DFT results

Ga1 K1 Po2 in I4/mcm, (101) surface plane, 8.2 Å film; r2SCAN+D3(BJ)-ATM+SOC (remark: doubtful: it includes the strain energy of another functional's geometry); specific surface energy: 0.34 J/m2
Pt3 S2 Se6 V1, substitutional Bi on the S site (Bi_S) (next to 3 Pt) in a sheet, 1 in 6; r2SCAN+D3(BJ) (remark: doubtful: it includes the strain energy of another functional's geometry); substitution energy: 1.12 eV